Simulation summary

formula; symmetry; functional; remark; magnetization M [μ_B/atom]
Ta5Ga2Ge; I4/mcm; r2SCAN meta-GGA; -; 0.00
SrNiO3; Pm-3m; r2SCAN meta-GGA; -; 0.24
SrAg2Sn2; I4/mmm; r2SCAN meta-GGA; -; 0.00
La2Pd4Zn5; Fmmm; r2SCAN meta-GGA; -; 0.00
HfV2Al4; I4/mmm; r2SCAN meta-GGA; -; 0.00
BaCu2Te2; Pnma; HSE06+D3; -; 0.00
CdI2; I-42d; r²SCAN+rVV10; -; 0.00
SrY2Se4; Pnma; HSE06 hybrid DFT; -; 0.00
Hf7Pd16PtSn8; Fm-3m; r2SCAN meta-GGA; -; 0.00
Ni2Mo3O8; P6_3mc; HSE06 hybrid DFT; -; 0.00
VCrC; P2_12_12; r2SCAN meta-GGA; the magnetic order is undecided; 0.00
Bi16Zr7SiO40; Cm; r2SCAN meta-GGA; -; 0.00
Sr5Mo2N7; P-1; r²SCAN+rVV10; -; 0.00
ZrMnGe; P-62m; r2SCAN meta-GGA; -; 0.96
Zr4PtSi; P4/mcc; r2SCAN meta-GGA; -; 0.00
CaAgO2; C2/m; r2SCAN meta-GGA; -; 0.00
CaFe2SiC; Cmcm; r2SCAN meta-GGA; -; 0.00
Mg3V2O8; Cmce; r2SCAN meta-GGA; -; 0.00
Ba3FeNb2O9; P-3m1; r2SCAN meta-GGA; the magnetic order is undecided; 0.27
Li4MgSi; P6/mmm; r2SCAN meta-GGA; -; 0.00
Cu3TiS4; P-43m; r2SCAN meta-GGA; -; 0.10
InAsTe3; P21/c; HSE06 hybrid DFT; -; 0.00
Y3Te2; Pnma; r2SCAN meta-GGA; -; 0.00
PtZn15Sn16Sb16P16; P1; r²SCAN+rVV10; -; 0.00